DFT results

OAc⁻ + H dissociation channel of electron attachment to an isolated AcOH molecule, parent molecule: acetic acid; B2GP-PLYP-D3(BJ)//ωB97X-D3(BJ) (remark: not checked against measurements); thermodynamic energy threshold E_thr at 0 K 1.36 eV
AlH3 adsorbed on the Al/Ni-terminated NiAl(110) surface; rev-vdW-DF2; shortest Al–Ni bond length between adsorbate and surface 2.42 angstrom; minimum Al-Al bond length between adsorbate and surface 2.64 angstrom; shortest H–Ni bond length between adsorbate and surface 1.56 angstrom; shortest H–Al bond length between adsorbate and surface 1.77 angstrom; longest Al–H bond in the adsorbed species 1.85 angstrom
the reaction CH3NC(CH3)O* + O* → CH3C(O)NCH2* + OH* on Ru(0001); rev-vdW-DF2; breaking C-H bond distance at the TS 1.46 angstrom; transition-state H–O distance for the bond being formed 1.25 angstrom; ν_imag of the transition state (magnitude, slab frozen) 1405 cm⁻¹; q_Bader(ads) at the TS -1.23 e; ZPE(TS) − ZPE(reactant state) -0.15 eV
monoclinic (P21/c) ZrO2 with Si on 6.25% of the cation sites, with the dopants filling adjacent cation planes in turn, normal to the polar phase's c axis, stress-free, Zr30Si2O64 cell; HSE06 (remark: not checked against measurements); calculated VBM–CBM gap (counting any defect levels) 5.45 eV
Si3H8(a) → SiH3SiH2(a) + SiH3(a) at the Si-terminated CoSi2(111) surface; optB88-vdW//rev-vdW-DF2 (remark: the same calculation in rev-vdW-DF2 missed its lab check; an adsorbed state has a lower form, perhaps behind a barrier); E_TS − E_IS, with the adsorbed reactant as initial state 0.88 eV
amorphous multicomponent oxide with In, Ga and Zn cations in a mole ratio of 4:2:3, In atom (bonded to 6 O; 3.67 Å from the defect) at interstitial H (charge -1; as H on metal; nearest metals Zn at 1.6 Å, In at 2.1 Å, In at 2.9 Å, In at 3.0 Å and In at 3.1 Å); LAK on r²SCAN geometries (remark: such values missed their lab check, which had only other elements; a learned potential made the glass; usually not the lowest form at this charge); C_Q (e²qQ/h) of ¹¹⁵In -174 MHz
gas-phase abstraction Ru(PhEt)(chd) + CH3 → Ru(cyclo[C(CH2CH2)CHCHCHCHCH])(chd) + CH4, PhEt: ethylbenzene, chd: 1,3-cyclohexadiene; transition-state theory with Eckart tunneling on ωB97M-V//ωB97X-D3(BJ) (remark: not checked against measurements); decadic logarithm of the reaction rate constant in cm³ per molecule per second at 100 °C in the high-pressure limit -20.1; decadic logarithm of the reaction rate constant in cm³ per molecule per second at 200 °C in the high-pressure limit -18.9; decadic logarithm of the reaction rate constant in cm³ per molecule per second at 300 °C in the high-pressure limit -18.0; decadic logarithm of the reaction rate constant in cm³ per molecule per second at 400 °C in the high-pressure limit -17.3
InGaZnO4 (amorphous), 11 O atoms (those within 4 Å of the defect) at interstitial H (charge -1; as H on metal; nearest metals Zn at 1.7 Å, Zn at 1.8 Å, In at 2.2 Å, Zn at 2.5 Å and In at 3.2 Å); r2SCAN (remark: not checked against measurements; a learned potential made the glass; usually not the lowest form at this charge; without the cell's charged background, about 0.2 eV higher per unit of positive charge); mean initial-state O 1s core-level shift (CLS) in binding energy vs. the same atoms without the defect -0.18 eV